Relaxed structures from a DFT study of a Ga vacancy near the interface of SiO2 on the polar faces of GaN

They can include metastable forms and reference structures, such as a clean host or a free molecule. Learned potentials proposed many of the starting structures, and made any amorphous part.

A periodic cell (Ga157H12N150O146Si66, net moment 3 μB), relaxed in HSE06:
531
Lattice="11.0371 11.4701 0 -11.9201 11.4701 0 0.483 -0.349 25.1699" pbc="T T T"
N -9.175 8.864 0.447
N 2.283 8.863 0.41
N -3.023 7.22 0.513
N -3.458 18.683 0.498
N -6.888 11.132 0.62
N 4.599 11.149 0.573
N -2.099 4.199 0.706
N 3.225 5.759 0.719
N 0.115 6.496 0.721
N -6.07 8.027 0.7
N 5.405 8.038 0.678
N -2.539 15.668 0.71
N -5.674 16.377 0.747
N 5.804 16.364 0.75
N 2.781 17.217 0.722
N -0.322 17.964 0.728
N -0.777 9.577 0.832
N 7.719 10.376 0.835
N 1.447 11.94 0.849
N -1.212 21.047 0.836
N -1.165 1.203 0.914
N 1.015 3.487 0.862
N -3.765 10.368 0.857
N -10.029 11.946 0.857
N -1.611 12.674 0.916
N -4.729 13.416 0.914
N 6.755 13.411 0.902
N 0.567 14.95 0.858
N -7.81 14.214 0.981
N 3.667 14.207 0.966
Ga 4.058 9.376 1.129
Ga -7.407 9.366 1.227
Ga -3.467 5.447 1.266
Ga 1.88 7.074 1.263
Ga -1.228 7.748 1.259
Ga -4.283 8.562 1.331
Ga 7.186 8.56 1.275
Ga -10.45 10.105 1.323
Ga 1.022 10.099 1.316
Ga 3.277 12.368 1.344
Ga -3.912 16.917 1.269
Ga 1.439 18.548 1.27
Ga -1.669 19.217 1.259
Ga -2.502 2.447 1.439
Ga -0.355 4.754 1.366
Ga 4.999 6.24 1.417
Ga -5.166 11.604 1.397
Ga 6.314 11.598 1.376
Ga -8.201 12.376 1.365
Ga -2.948 13.918 1.445
Ga 2.32 15.479 1.437
Ga -0.799 16.222 1.37
Ga 4.555 17.687 1.375
Ga 0.566 1.721 1.503
Ga 2.769 4.025 1.454
Ga -2.03 10.904 1.498
Ga 9.45 10.903 1.495
Ga 0.12 13.184 1.501
Ga -6.043 14.689 1.544
Ga 5.435 14.67 1.526
N 3.893 9.51 3.089
N 1.887 7.05 3.249
N -1.234 7.781 3.248
N 7.406 8.597 3.196
N -7.391 9.329 3.226
N -0.339 4.731 3.323
N -3.424 5.505 3.256
N 4.974 6.204 3.304
N -6.495 6.266 3.316
N -4.293 8.544 3.283
N -10.46 10.081 3.285
N 1.004 10.079 3.28
N 6.309 11.605 3.342
N -8.245 12.374 3.342
N 3.233 12.377 3.329
N -0.774 16.199 3.327
N -3.856 16.963 3.261
N 1.459 18.527 3.253
N -1.66 19.249 3.25
N 0.58 1.688 3.423
N 2.757 3.993 3.384
N -2.069 10.854 3.421
N 9.416 10.859 3.421
N -5.172 11.598 3.354
N 0.14 13.154 3.422
N -2.968 13.912 3.396
N 8.507 13.918 3.391
N 5.423 14.672 3.439
N 2.322 15.459 3.37
N -6.046 14.669 3.454
Ga 0.116 6.526 3.904
Ga -2.977 7.268 3.937
Ga -6.069 8.06 3.924
Ga -9.133 8.826 3.932
Ga 2.312 8.798 3.935
Ga -0.751 9.546 3.946
Ga 2.774 17.251 3.949
Ga -0.314 17.995 3.906
Ga -1.181 21.018 3.946
Ga -1.19 1.185 4.024
Ga 0.999 3.487 3.999
Ga -2.108 4.251 3.963
Ga -5.166 5.008 3.979
Ga 3.249 5.805 3.95
Ga -3.849 10.323 3.973
Ga 7.628 10.351 3.988
Ga -6.939 11.092 3.964
Ga 4.558 11.113 3.968
Ga -10.011 11.859 3.967
Ga 1.467 11.852 3.961
Ga -1.634 12.646 4.026
Ga -4.733 13.38 4.013
Ga 6.748 13.387 4.009
Ga -7.836 14.172 4.003
Ga 3.638 14.166 4.001
Ga 0.557 14.95 3.997
Ga -2.548 15.711 3.967
Ga -5.622 16.51 3.983
Ga -3.397 18.698 3.953
N 0.989 3.463 5.931
N -2.112 4.247 5.914
N 3.22 5.76 5.904
N 0.124 6.524 5.879
N -2.976 7.277 5.9
N -6.056 8.051 5.896
N -9.13 8.83 5.894
N 2.343 8.827 5.889
N -0.736 9.556 5.899
N -3.846 10.322 5.928
N 7.636 10.328 5.931
N -6.936 11.091 5.928
N 4.545 11.093 5.921
N -10.029 11.853 5.92
N 1.453 11.85 5.916
N 6.729 13.384 5.945
N 0.556 14.933 5.928
N -2.549 15.715 5.919
N -5.61 16.464 5.937
N 5.861 16.474 5.926
N 2.787 17.235 5.894
N -0.311 17.991 5.879
N -3.406 18.74 5.907
N -1.175 21.027 5.901
N -1.633 12.633 5.972
N 9.842 12.637 5.971
N -4.743 13.381 5.95
N -7.845 14.165 5.957
N 3.635 14.167 5.95
N 5.431 8.039 6.193
Ga -0.335 4.733 6.529
Ga 1.904 7.032 6.508
Ga -1.212 7.79 6.535
Ga -2.068 10.819 6.544
Ga 9.421 10.825 6.546
Ga -2.981 13.922 6.537
Ga 8.495 13.925 6.536
Ga -0.773 16.201 6.53
Ga 1.466 18.509 6.504
Ga -1.639 19.259 6.538
Ga 0.593 1.674 6.564
Ga 2.743 3.991 6.553
Ga -3.428 5.511 6.59
Ga 4.97 6.214 6.587
Ga -4.293 8.546 6.568
Ga 7.241 8.555 6.588
Ga -7.368 9.312 6.571
Ga 4.075 9.339 6.582
Ga 1.006 10.083 6.57
Ga -5.166 11.597 6.567
Ga 6.313 11.601 6.575
Ga -8.271 12.366 6.553
Ga 3.204 12.37 6.552
Ga 0.152 13.143 6.563
Ga -6.06 14.68 6.553
Ga 5.415 14.69 6.553
Ga 2.307 15.468 6.554
Ga -3.87 16.973 6.6
Ga 4.541 17.743 6.569
Ga 0.573 21.553 6.572
N 1.925 7.042 8.436
N 1.486 18.512 8.431
N 0.604 1.664 8.521
N 2.713 4.005 8.497
N -0.342 4.712 8.473
N -1.219 7.795 8.49
N -4.283 8.552 8.533
N -7.353 9.311 8.547
N 1.013 10.088 8.546
N -2.046 10.806 8.493
N 9.434 10.807 8.494
N -5.157 11.602 8.523
N 6.321 11.604 8.526
N -8.28 12.367 8.506
N 3.201 12.369 8.502
N 0.166 13.134 8.519
N -2.999 13.92 8.465
N 8.477 13.921 8.463
N -6.076 14.692 8.504
N 5.401 14.696 8.499
N 2.276 15.478 8.493
N -0.779 16.181 8.474
N 4.546 17.739 8.532
N -1.656 19.264 8.492
N 0.572 21.558 8.548
N -3.449 5.506 8.553
N 4.984 6.253 8.557
N 7.21 8.556 8.553
N 4.117 9.318 8.561
N -3.888 16.975 8.563
Ga 0.154 6.516 8.998
Ga -1.652 12.638 9.008
Ga 9.826 12.641 9.011
Ga -0.282 17.985 8.999
Ga -2.109 4.218 9.125
Ga 2.324 8.79 9.146
Ga -6.934 11.129 9.119
Ga 4.544 11.135 9.129
Ga -4.757 13.412 9.126
Ga 6.721 13.417 9.127
Ga -7.872 14.194 9.058
Ga 3.607 14.196 9.057
Ga -2.547 15.685 9.128
Ga 1.89 20.262 9.136
Ga 0.973 3.456 9.182
Ga 3.206 5.764 9.184
Ga -2.97 7.28 9.195
Ga -6.019 8.022 9.201
Ga 5.461 8.017 9.196
Ga -0.734 9.539 9.203
Ga -3.807 10.336 9.162
Ga 7.677 10.343 9.174
Ga -10.015 11.862 9.222
Ga 1.464 11.861 9.222
Ga 0.534 14.926 9.181
Ga -5.654 16.442 9.249
Ga 5.821 16.452 9.236
Ga 2.772 17.24 9.172
Ga -3.402 18.745 9.208
Ga -1.172 21.01 9.205
N 0.219 6.517 10.864
N -1.687 12.65 10.884
N 9.79 12.65 10.886
N -7.934 14.225 10.943
N 3.544 14.225 10.94
N -0.221 17.986 10.864
N -2.126 4.202 11.062
N 3.221 5.761 11.106
N 2.37 8.797 11.09
N -3.738 10.365 11.109
N 7.741 10.368 11.118
N -6.946 11.147 11.102
N 4.533 11.148 11.107
N -4.796 13.422 11.074
N 6.681 13.424 11.074
N -2.564 15.672 11.065
N 2.784 17.232 11.095
N 1.931 20.268 11.084
N 0.893 3.426 11.203
N -2.972 7.267 11.172
N -5.996 8.048 11.219
N 5.483 8.047 11.219
N -0.689 9.482 11.243
N 0.454 14.895 11.202
N 5.772 16.423 11.249
N -3.41 18.736 11.182
N -1.13 20.952 11.245
N -9.993 11.873 11.279
N 1.488 11.872 11.278
N -5.704 16.419 11.259
Ga -7.352 9.337 11.461
Ga 4.127 9.336 11.46
Ga -0.379 4.839 11.598
Ga -0.818 16.309 11.6
Ga 0.433 1.571 11.691
Ga -1.134 7.592 11.661
Ga -1.941 10.905 11.668
Ga 9.54 10.906 11.673
Ga -5.122 11.626 11.69
Ga 6.356 11.629 11.697
Ga -8.175 12.514 11.726
Ga 3.303 12.516 11.729
Ga -0.008 13.04 11.691
Ga -2.999 13.88 11.654
Ga 8.479 13.882 11.655
Ga -6.203 14.583 11.721
Ga 5.275 14.587 11.716
Ga -1.571 19.062 11.667
Ga 2.712 3.991 11.785
Ga -3.461 5.446 11.765
Ga 1.888 6.996 11.781
Ga 2.272 15.465 11.78
Ga -3.901 16.913 11.772
Ga 1.451 18.467 11.774
Ga -4.211 8.618 11.878
Ga 7.268 8.618 11.882
Ga 1.093 10.031 11.918
Ga 0.654 21.501 11.915
Ga 4.911 6.264 11.956
Ga 4.469 17.736 11.953
O -0.856 6.038 13.05
O -1.292 17.507 13.053
O -0.959 11.8 13.17
O 10.516 11.8 13.173
O -7.045 13.523 13.203
O 4.434 13.524 13.199
H 2.715 3.917 13.314
H 1.662 6.94 13.294
H 2.282 15.397 13.309
H 1.231 18.407 13.288
O -5.273 11.318 13.432
O 6.202 11.319 13.437
O -2.968 13.464 13.417
O 8.506 13.463 13.417
O -3.294 5.3 13.554
O -3.731 16.768 13.559
O -4.083 8.951 13.668
O 7.392 8.952 13.672
O -9.995 9.767 13.658
O 1.479 9.769 13.661
O 4.784 6.383 13.781
O 4.34 17.855 13.778
Si -1.877 5.575 14.24
Si -2.091 12.4 14.239
Si 9.384 12.4 14.24
Si -2.314 17.044 14.243
Si -4.406 10.369 14.389
Si 7.07 10.369 14.393
O -2.978 11.125 14.727
O 8.498 11.126 14.73
Si -6.97 13.891 14.807
Si 4.509 13.891 14.804
O 3.146 8.064 14.923
Si -9.096 9.488 14.949
O -5.867 15.098 14.883
O 5.611 15.097 14.881
O 2.703 19.535 14.927
O -1.337 4.25 14.964
Si 2.379 9.485 14.95
O -7.928 10.623 14.971
O 3.546 10.623 14.975
O -1.775 15.719 14.968
Si 3.922 6.662 15.117
Si 3.48 18.132 15.115
O 2.812 5.474 15.309
O -1.865 6.82 15.274
O -8.418 14.378 15.331
O 3.06 14.378 15.324
O 2.369 16.944 15.306
O -2.304 18.29 15.275
O -0.896 1.679 15.453
O -1.335 13.147 15.454
O 0.976 3.495 15.684
O -5.368 10.251 15.7
O 6.106 10.251 15.704
O -6.505 12.663 15.734
O 4.971 12.663 15.732
O 0.536 14.963 15.685
Si -0.59 3.2 15.931
Si 2.486 4.017 15.927
Si -1.03 14.667 15.933
Si 2.045 15.487 15.923
O -4.111 5.825 16.033
Si -6.738 11.075 15.977
Si 4.737 11.075 15.979
O -4.553 17.299 16.033
Si -5.146 15.773 16.169
Si 6.332 15.77 16.169
O 1.517 9.56 16.3
O 1.078 21.043 16.298
Si -2.965 6.929 16.44
Si -3.405 18.401 16.439
O -6.698 6.76 16.528
O 4.78 6.763 16.531
O -3.298 8.503 16.667
O 8.185 8.506 16.665
O -4.019 14.758 16.708
O 7.458 14.754 16.708
O -0.992 9.852 16.855
O -1.429 21.329 16.854
O -6.296 15.9 17.306
O 5.182 15.898 17.306
O -1.134 3.336 17.468
O 2.618 4.116 17.509
Si -2.467 9.634 17.493
Si 0.48 9.579 17.507
Si 9.016 9.638 17.491
O -7.228 10.799 17.491
O 4.246 10.803 17.493
O -1.575 14.802 17.469
O 2.182 15.585 17.505
Si 0.043 21.057 17.506
O -3.376 10.958 17.686
O 8.104 10.959 17.684
Si 4.827 17.391 17.849
Si 5.268 5.921 17.852
O -2.367 6.45 17.862
O -2.809 17.921 17.861
Si -2.661 3.19 18.047
Si -3.102 14.661 18.048
O 0.521 8.156 18.301
O 0.087 19.633 18.296
O -10.584 10.791 18.526
O 0.889 10.787 18.522
O -4.879 6.415 18.681
O 6.6 6.415 18.683
O -3.351 13.277 18.822
O 8.128 13.277 18.823
Si 2.745 4.857 18.918
O 4.061 5.808 18.914
Si 2.304 16.329 18.912
O 3.62 17.279 18.912
O -2.105 9.19 19.012
O 9.378 9.193 19.01
Si -7.038 11.28 19.024
Si 4.44 11.281 19.026
Si -3.911 11.775 18.994
Si 7.568 11.776 18.993
O -3.123 4.349 19.092
Si -3.347 5.956 19.058
O -3.562 15.82 19.093
Si -3.788 17.426 19.057
O 1.457 5.791 19.208
O -5.498 11.731 19.159
O 5.981 11.73 19.156
O 1.016 17.264 19.196
O -7.925 12.614 19.28
O 3.554 12.615 19.288
Si 0.985 7.289 19.592
Si 0.55 18.763 19.585
O 2.905 3.641 19.948
O 2.458 15.114 19.943
O -7.453 10.037 20.005
O 4.026 10.033 20.002
Si 0.747 11.323 20.05
Si -10.727 11.322 20.057
O 2.261 8.036 20.237
O 1.829 19.502 20.234
O 1.653 1.386 20.283
O -3.325 11.075 20.338
O 8.154 11.075 20.337
O 1.201 12.861 20.269
Si -8.789 13.557 20.285
Si 2.68 13.56 20.281
O -2.883 6.613 20.448
Si -2.047 10.097 20.359
Si 9.434 10.101 20.357
O -3.32 18.087 20.444
O -0.784 11.091 20.485
O 10.696 11.096 20.485
O -0.255 7.127 20.644
O -0.69 18.603 20.637
Si -8.61 9.361 20.935
Si 2.865 9.365 20.931
O -9.802 10.445 21.041
O 1.681 10.457 21.034
Si -1.717 7.357 21.291
Si -2.151 18.831 21.282
O -2.004 8.942 21.472
O -2.442 20.415 21.468
O -7.957 13.657 21.662
O 3.499 13.665 21.666
O 4.913 11.533 22.325
O -6.571 11.52 22.356
O -8.237 8.92 22.459
O 3.229 8.93 22.459
O -1.837 6.758 22.816
Si -7.086 12.961 22.811
Si 4.378 12.959 22.802
O -2.263 18.227 22.805
O -5.754 8.972 23.429
O 5.727 8.972 23.407
O 4.928 4.495 23.504
O -0.421 4.608 23.548
O 1.107 7.653 23.502
O 4.491 15.977 23.499
O 0.692 19.125 23.529
O -1.684 2.24 23.626
O -3.115 4.415 23.643
O 2.337 5.058 23.568
O 6.978 6.576 23.645
O -5.877 13.729 23.573
O -2.134 13.718 23.625
O 5.582 13.728 23.575
O -3.55 15.904 23.647
O -0.858 16.079 23.555
O 1.895 16.523 23.568
O 1.127 1.187 23.748
O -4.507 6.577 23.665
O 4.281 6.924 23.799
O -3.161 8.648 23.839
O 8.325 8.638 23.835
Si 2.271 8.708 23.768
Ga -5.877 10.712 23.797
O -1.574 10.663 23.845
Ga 5.62 10.719 23.755
O 9.924 10.655 23.837
O -4.133 11.233 23.826
O 7.366 11.228 23.787
O 0.674 12.667 23.751
O 3.831 18.4 23.82
Si 1.863 20.174 23.785
Ga 0.771 5.904 23.93
Si -2.954 7.063 23.943
O -9.803 10.209 23.88
O 1.635 10.211 23.863
O 3.251 12.506 23.945
Ga 0.332 17.375 23.938
Si -3.386 18.518 23.929
O -8.219 12.528 23.959
Ga -5.315 15.491 23.977
Ga 6.162 15.486 23.966
Ga -0.616 0.899 24.109
Si -1.684 3.778 24.052
Si 3.786 5.398 24.098
Si -5.743 7.571 24.101
Si 5.74 7.567 24.075
Ga -1.071 12.374 24.111
Si -2.125 15.254 24.057
Si 3.342 16.868 24.096
Si 8.456 10.174 24.238
Si -3.037 10.178 24.26
Si -9.595 11.758 24.27
Si 1.867 11.753 24.26
H 1.514 3.084 25.01
H -0.353 9.35 24.988
H 7.211 13.032 25.048
H 1.057 14.546 25.006
H -0.784 20.819 24.991
H -4.278 13.035 25.06
H -7.249 13.884 25.137
H 4.236 13.878 25.122
